Computed values

According to r2SCAN, a (113) slab of Sc2RhGa8 intermetallic (P4/mmm) has a vacuum work function of 4.42 eV.
According to r2SCAN, a (110) slab of molybdenum germanide Mo5Ge3 (I4/mcm) has a vacuum work function of 4.74 eV.
According to PBEsol, a (111) slab of CaB6 (calcium boride) (Pm-3m) has a vacuum work function of 4.67 eV. Experiment gives CaB6 (Pm-3m) a work function of 2.9 eV (thermionic emission).
At the r2SCAN level, a (010) slab of RuIr2 intermetallic (Immm) shows a vacuum work function of 4.83 eV.